{"compound": "Al4Mn3Si2", "space_group": "#139", "method": "r2SCAN", "remark": "the magnetic order is undecided", "maximum local magnetic moment [μB]": 2.84, "magnetization [T]": 0.24, "magnitude of the spin polarization at the Fermi level [%]": 44, "magnetic energy difference ΔE = E_other − E_FM (lowest-energy other order) [meV per magnetic atom]": 0.0}
{"compound": "Ga6Al2S9", "space_group": "P3m1", "method": "r2SCAN", "optical dielectric constant calculated with r2SCAN": 5.65}